First-principles data

4H-SiC/SiO2 heterostructure formed on the polar faces, C atom (bonded to 2 H at 1.08 to 1.09 Å and 2 Si at 1.95 to 1.98 Å; bonded to the added H; 0.7 Å into the amorphous SiO2 from the interface at the Si face (0001) of 4H-SiC) at interstitial H (charge 0; spin moment 1 μB; 1.2 Å into the amorphous SiO2 from the interface at the Si face (0001) of 4H-SiC) in a stack
functional: PBEsol ΔSCF on HSE06 geometries
remark: atoms' shifts narrowly missed their lab check; one small model of the interface; the mean of any spin-split line
EB(C 1s, with defect) − EB(C 1s, same atom without defect): -0.19 eV

one Pb atom on free-standing monolayer 1H-MoSe2 with one Se vacancy in the upper face
functional: HSE06+rVV10 on r²SCAN+rVV10 geometries
remark: the same calculation in r2SCAN+rVV10 missed its lab check
ΔE at the most stable site, relative to an adatom on the defect-free sheet: -2.78 eV
transition-state energy of through-layer migration, adatom on the pristine layer as reference: 3.60 eV

beta-Ga2O3, substitutional Cr impurity at the Ga site (CrGa), charge state +3, at the Ga site coordinated by 4 O at 1.84–1.87 Å
functional: DFT (r2SCAN)
remark: such values missed their lab check
initial-state O 1s core-level shift ΔEB with respect to the perfect crystal for the atom at 1.6 Å from the defect centre: 3.29 eV
initial-state O 1s ΔBE referenced to the defect-free host (1 atom, distance to defect center 1.7 Å, algebraic minimum over 2 nonequivalent sites at that distance): 2.76 eV
initial-state O 1s core-level binding energy shift relative to the pristine crystal, averaged over 2 atoms at 1.7 Å from the defect center (higher value of 2 inequivalent site types at that distance): 3.18 eV
initial-state ΔEB(O 1s) w.r.t. perfect crystal (avg. of 2 atoms at r = 3.3 Å from defect center, lower-valued of 2 site types at this r): 0.89 eV
initial-state O 1s core-level binding energy shift relative to the pristine crystal, averaged over 2 atoms at 3.3 Å from the defect center (higher value of 2 inequivalent site types at that distance): 1.05 eV
initial-state O 1s core-level shift (CLS) in binding energy vs. pristine bulk, mean over 4 atoms 3.4 Å from the defect centre: 1.04 eV

amorphous InGaZnO4 quenched at 3 K/ps, O atom (bonded to 1 In and 3 Zn; 3.44 Å from the defect) at interstitial H (charge +1; as a hydroxyl; nearest metals Ga at 2.3 Å, Ga at 2.6 Å, In at 2.8 Å, Zn at 2.9 Å and In at 3.0 Å)
functional: HSE06 on r²SCAN geometries
remark: such values missed their lab check; a learned potential made the glass; includes a lasting rearrangement of the glass
NQCC C_Q for ¹⁷O: -2.26 MHz

Co cluster of 6 atoms on β-Si3N4(10-10) carrying 4.5 NH2/nm² and 4.5 NH/nm², lowest-energy structure found, unreacted with the surface
functional: DFT-PBEsol
remark: the same calculation in r2SCAN+rVV10 missed its lab check; may include a change of the surface itself; an atom lies within the surface; rests on an intact structure that is metastable against reacting with the surface
ΔE for detaching one adatom to infinite separation on the surface: 3.30 eV

wurtzite-structure Al0.67Sc0.33N containing 4.17 at.% calcium and 4.17 at.% hafnium relative to total cations, unstressed, disorder represented by a single Al28Sc16Hf2Ca2N48 quasirandom cell
functional: r²SCAN+rVV10
average effective coordination number of Ca: 4.0
average bond distance of Ca to its bonded neighbors: 2.255 Å
average effective coordination number of N: 3.7
average bond distance of N to its bonded neighbors: 1.965 Å

SiH2Cl2* → SiH2Cl* + Cl* on Co/Si-terminated CoSi(100) with 4.3 preadsorbed PF3 per nm², cell cross-section 1.17 nm^2
functional: RPBE//rev-vdW-DF2
remark: not checked against measurements
surface reaction energy ΔE, each adsorbate in its own cell: -0.26 eV

amorphous indium gallium oxide with an atomic In:Ga ratio of 3:1, In atom (bonded to 5 O; to 6 O without the defect; 3.38 Å from the defect) at interstitial H (charge -1; as H on metal; nearest metals In at 1.7 Å, In at 2.0 Å, In at 3.0 Å, In at 3.3 Å and In at 3.4 Å)
functional: DFT (r2SCAN)
remark: such values missed their lab check, which had only other elements; a learned potential made the glass; usually not the lowest form at this charge
¹¹⁵In NQCC (C_Q): 270 MHz
quadrupolar asymmetry parameter ηQ: 0.23

reaction Cu(Me-amd)* → Cu* + Me-amd* on Al-terminated θ-CuAl2(001) precovered with 15.7 Al per nm², 1.46 nm² cell, Me-amd: N,N'-dimethylacetamidinate
functional: optB88-vdW//rev-vdW-DF2
remark: the same calculation in rev-vdW-DF2 missed its lab check on clean surfaces' barriers; the surface itself rearranges; an adsorbed state may be short-lived
activation energy (Ea) relative to the adsorbed reactant state: 0.40 eV

reactant-side complex along the gas-phase abstraction path from RuF5 + CH3 to RuF4 + CH3F, quintet
functional: ωB97X-D3(BJ)
scissile Ru–F bond distance: 1.84 Å
Mayer bond order of the Ru–F bond broken in the reaction: 0.86
C-F bond distance (bond that forms during the reaction): 2.86 Å
MBO(C–F) for the bond formed during the reaction: 0.00

m-ZrO2, Nb-Si pair (NbZr–SiZr), most stable geometry for each charge state
functional: hybrid DFT (HSE06)
remark: its two charges lie on unlike sites or axes; not checked against measurements
(0/+1) charge transition level above the VBM: 4.09 eV
shift per unit pressure of the (+1/0) defect level measured from the valence band edge, ET − EV: 23 meV/GPa
pressure coefficient of EC − ε(+1/0): -26 meV/GPa

reaction Ta((CH3)3CN)(N(CH3)2)2(NH2)* → Ta((CH3)3CN)(HN(CH3)2)(N(CH3)2)(NH)* on N-terminated ε-TaN(10-11)
functional: rev-vdW-DF2
remark: the barrier may be far too high, as the path may not begin at the reactant's lowest pose
ZPVE correction to the forward barrier height: -0.20 eV

the reaction SiH2Cl2* → SiH2Cl* + Cl* on Ru/Si-terminated CsCl-type RuSi(110) precovered with 3.1 PF3 per nm², 0.97 nm² cell
functional: r²SCAN+rVV10//rev-vdW-DF2
remark: the same calculation in rev-vdW-DF2 missed its lab check on clean surfaces' barriers; the barrier may be too high, as the path starts above the reactants' lowest state
activation energy of the reverse reaction from the separately adsorbed products: 0.73 eV
apparent activation energy relative to the gas-phase reactant: -0.62 eV
ΔETS relative to the clean surface (gas-phase reference for both): 0.25 eV

gas-phase dissociation NiF(iPr-amd) → Ni(iPr-amd) + F, iPr-amd: N,N'-diisopropylacetamidinato
functional: r²SCAN-D4//ωB97X-D3(BJ)
remark: not checked against measurements
bond dissociation energy at 0 K: 5.30 eV

amorphous indium gallium oxide with an atomic In:Ga ratio of 1:2, O atom (bonded to 2 In and 2 Ga; 2.80 Å from the defect) at an O vacancy holding one H (charge +1; as H on metal; the missing O was bonded to 2 In and 1 Ga; nearest metals Ga at 1.7 Å, In at 2.1 Å, In at 2.3 Å, Ga at 3.4 Å and Ga at 3.5 Å)
functional: DFT (r2SCAN)
remark: such values missed their lab check; a learned potential made the glass
NQCC C_Q for ¹⁷O: 4.56 MHz
quadrupolar asymmetry parameter ηQ: 0.67

(OH + H)/Si0.5Ge0.5(100) (one Si–OH and one Ge–H per dimer, alternate sides of the row), etch step (*GeH)(*Si)2Si(OH) + HF(g) + HF(g) → (*GeH)(*Si)SiF(OH) + *SiH + HF(g) (HF breaking the Si-Si back bond, with a second HF as the proton's relay), target Si bound before the step to O at 1.66 Å, Ge at 2.47 Å and two Si neighbours at 2.35 and 2.36 Å, 2.35 Å bond severed, in-plane cell area 1.22 nm²
functional: HSE06-D3(BJ)//r²SCAN+rVV10
remark: r2SCAN+rVV10 missed its lab check on barriers; one random arrangement of the alloy
reaction barrier measured from the adsorbed initial state: 1.67 eV
saddle-point energy relative to the separated-reactant asymptote: 0.36 eV
E(TS) − E(adsorbed products): 1.30 eV

the reaction Mo(CH2CHCH2)Cp(CO)2* → Mo(CH2CHCH2)Cp(CO)* + CO* on Mo(110) precovered with 4.6 O per nm², 1.75 nm² cell
functional: rev-vdW-DF2
remark: this method missed its lab check on clean surfaces' barriers
activation energy (Ea) relative to the adsorbed reactant state: 0.38 eV

near-interfacial V_O (H added) in Si4O5N2/Si(001), 1.5 Å into the a-Si4O5N2 from interface 1
functional: hybrid DFT (HSE06)
remark: one site in one model; the passivant doesn't stay bonded at the defect
total spin magnetization in charge state +1: 0.00 μB
shortest interatomic distance from the H atom to a bonded neighbour, N, charge state +1: 1.033 Å
IAO charge on the hydrogen atom (q = +1): 0.33 e

perovskite SrTiO3 with 4 Sr replaced by Ba in a supercell of 8 formula units, one quasi-random cell, (111) film at -2% biaxial strain, space group Cc, pseudocubic axes a ≤ b ≤ c, single domain at 0 K and fixed strain
functional: DFT-PBEsol
remark: the same calculation in r2SCAN+rVV10 missed its lab check; functionals disagree over twofold along one direction; functionals disagree on whether it's polar; for one orientation of the dopants; the cell is polar, so this may be a frozen ferroelectric's response; omits the quantum motion that keeps real SrTiO3 non-polar
mean zero-frequency dielectric permittivity ε(0): 146
static dielectric constant perpendicular to the film: 134
static relative permittivity along the a axis: 143
static permittivity εb: 143
static εr along c: 153

BP (F-43m) with C on 3.12% of the P sites (1.3×10²¹ cm⁻³), periodic array of neutral dopants, at the undoped r2SCAN lattice, no spin-orbit coupling
functional: DFT (r2SCAN)
remark: not checked against measurements
ratio of free-hole concentration to dopant concentration: 1

unsaturated Si bond on an Si atom bonded to one Ge, one O and one Si near the interface of HfO2/SiO2 on Si0.5Ge0.5(001) with the in-plane lattice constant of Si, 0.7 Å into the Si0.5Ge0.5 from interface 1, the upper (001) face of Si0.5Ge0.5 against SiO2, total charge 0, reaction: among the atoms of Si• + H2S, a step that breaks Ge-Si, Hf-S and S-H and forms Si-H and Si-S
functional: r²SCAN + harmonic transition-state theory
remark: one path at one site in one model; a more direct path may be much lower; only H's modes are counted, with one too many at the saddle; no tunnelling; not checked against measurements
KIE (kH/kD) of the forward reaction at 125 °C: 2.1
KIE (kH/kD) of the forward reaction at 400 °C: 1.4
factor by which the reverse reaction is faster with hydrogen than with deuterium at 125 °C: 1.8
factor by which the reverse reaction is faster with hydrogen than with deuterium at 400 °C: 1.3

amorphous multicomponent oxide with In, Ga and Zn cations in a mole ratio of 10:1:1, In atom (bonded to 6 O at 2.02 to 2.36 Å), defect-free, melt-quenched sample 5
functional: r²SCAN with semicore states
remark: such values missed their lab check, which had only other elements; a learned potential made the glass
¹¹⁵In NQCC (C_Q): -330 MHz

alpha-Al2O3, N-Y pair (NO–YAl), charge 0, spin 1/2, about C1 symmetry, nucleus: Y with 5 O at 2.06 to 2.28 Å and 1 N at 2.31 Å, part of the defect, 2.31 Å from the atom with the most spin
functional: hybrid DFT (HSE06)
N↑ − N↓ in the atom's Voronoi cell: 0.027 electrons
spin-up minus spin-down s occupation in the atom's PAW sphere: 0.005 electrons
net p-electron spin within the atom's projector augmented-wave sphere: 0.034 electrons
Nd↑ − Nd↓ in the atom's PAW sphere: 0.020 electrons
f-orbital spin population in the atom's PAW sphere: 0.008 electrons

MoOBr4 adsorbed on Si-terminated Mo5Si3(110)
functional: optB88-vdW//rev-vdW-DF2
remark: the same calculation in rev-vdW-DF2 missed its lab check
adsorption energy E_ads (negative = bound): -3.76 eV
ΔEf [Mo(s), HBr(g), H2O(g), H2(g) reference]: -5.17 eV

SiO2 (amorphous, 4.1 surface OH per nm²), C atom (in C6H16N2Zr; bonded to 3 H and N; one of 2 alike) of the adsorbed product of the step O-H* + O-Zr(NEtMe)3* → (O)2Zr(NEtMe)2* + HNEtMe (earlier: Zr(NEtMe)4 binds at O-H and loses NEtMe as HNEtMe), surface coverage 0.69 nm⁻²
functional: r²SCAN on r²SCAN+rVV10 geometries
remark: one small patch, and a learned potential made the glass; the surface is metastable, as it has a lower form; the product may have lower forms
net Bader charge of the carbon atom in the ground state: 0.37 e
atoms-in-molecules (AIM) charge on C with the core vacancy present and its charge counted: -0.76 e
extra electrons in the adsorbate's Bader volumes with the core hole relative to the ground state (overestimate of charge transfer): 0.08

clean (10-10) facet of AlN, ordered monolayer of C6H6O (R-OH → RO* + H*, R = phenyl, H* on a surface anion), 3.24 molecules/nm², 1 per cell
functional: rev-vdW-DF2
remark: this kind of calculation missed its lab check; such tilts were far too large
tilt angle of the tails relative to the surface normal: 58 deg

Cu(C2H4) adsorbed on Al/Cu-terminated η2-CuAl(001) (axes b < c < a)
functional: RPBE//rev-vdW-DF2
remark: the same calculation in rev-vdW-DF2 missed its lab check
formation energy referenced to solid Cu and gas-phase CH4 and H2: 2.28 eV

reactant complex of the gas-phase reaction MoO2(acac)2 + C6H5OH → MoO2(OC6H5)(acac) + Hacac, singlet; second reactant: a molecular model of a phenolic hydroxyl; surface modeled: an oxidised carbon mask, or a resist; Hacac: acetylacetone (enol), acac: acetylacetonate
functional: PBE0-D3(BJ)//ωB97X-D3(BJ)
remark: not checked against measurements
H_rel (298 K, separated reactants as zero): -52.7 kJ mol⁻¹

amorphous indium zinc oxide with an atomic In:Zn ratio of 1:1, O atom (bonded to 4 Zn; 3.01 Å from the defect) at interstitial H (charge -1; as H on metal; nearest metals Zn at 1.7 Å, Zn at 1.8 Å, Zn at 2.8 Å, Zn at 3.1 Å and In at 3.5 Å)
functional: DFT (r2SCAN)
remark: such values missed their lab check; a learned potential made the glass; usually not the lowest form at this charge
NQCC C_Q for ¹⁷O: 2.52 MHz
quadrupolar asymmetry parameter ηQ: 0.51

bare Ru(0001), band of the up-and-down vibration of H bonded to three Ru (2 modes per cell) at the reacting site after the step SiH2Cl* → SiH2* + Cl* (earlier: SiH2Cl2 dissociates at its bond to Cl), 1.0 nm² cell
functional: r²SCAN+rVV10
remark: such values missed their lab check in r2SCAN+rVV10; two H had left the Si atom beforehand, which the equation doesn't show; the product may have lower forms
ω_harm (lowest mode of the band): 1163 cm-1
harmonic frequency ω of the band's highest-frequency mode: 1177 cm-1

phosphorus-substituted GaN in the layered hexagonal structure held planar, with 2.08% of anion sites occupied by P, no applied stress or strain, modeled with a Ga48PN47 cell
functional: HSE06 on r²SCAN+rVV10 geometries
remark: this method missed its lab check
calculated band gap Eg (counting any defect levels): 2.60 eV

aqueous conversion of [Mn(C2H4NO2)(OH)(H2O)3] (distorted octahedral, sextet, ligand bound by 1 amine N and 1 carboxyl O) to [Mn(C2H4NO2)(OH)(H2O)] (tetrahedral, sextet, ligand bound by 1 amine N and 1 carboxyl O), balanced by liquid water; ligand, in any protonation state: glycinate
functional: ωB97M-V/SMD//B3LYP-D4 with no outer waters
remark: not checked against measurements
standard Gibbs free energy change at 25 °C: 7.3 kJ mol⁻¹